{"compound": "Cu1 In1 Te3 Ti1", "space_group": "P21/m, no. 11", "system": "(10-1) surface plane", "method": "r²SCAN", "surface energy [J/m²]": 0.26}